| formula | case | functional | remark | result |
|---|---|---|---|---|
| RhCp adsorbed on Rh(111) | - | rev-vdW-DF2 | - | shortest Rh(adsorbate)–Rh(surface) bond length 2.52 Å; Rh–C bond length in the adsorbate 2.21 Å; internal C-C bond length of the adsorbate 1.43 Å |
| amorphous Ga-Zn-O with Ga:Zn = 1:1 | O atom (bonded to 1 Ga and 3 Zn at 1.83 to 2.20 Å), defect-free, quenched sample 2 | r2SCAN with semicore states | such values missed their lab check; a learned potential made the glass | ¹⁷O quadrupole coupling constant (C_Q) -1.41 MHz |
| clean (111)-oriented platinum surface | one impact of a neutral 6.8 eV Xe atom, incident at 45° from the normal, on a line that passes 1.17 Å from Pt at the top and 1.94 Å from Pt at the top, slab at 0 K, depths below the host's highest atom, negative above it | r2SCAN molecular dynamics | one trajectory, not a mean | depth coordinate of the projectile at time 119.8 fs -1.87 Å; depth coordinate of the projectile at time 143.7 fs -1.95 Å; depth coordinate of the projectile at time 201.3 fs -2.65 Å; depth coordinate of the projectile at time 256.4 fs -3.43 Å; depth coordinate of the projectile at time 284.1 fs -3.82 Å; depth coordinate of the projectile at time 339.7 fs -4.58 Å |
| CH$_{3}$N(C)CH$_{2}$CH$_{2}$N(CH)CH$_{3}$ adsorbed on CoAl(110) exposing both Al and Co atoms | - | rev-vdW-DF2 | this method missed its lab check | formation energy relative to CH$_{4}$(g), NH$_{3}$(g) and H$_{2}$(g) 5.18 eV |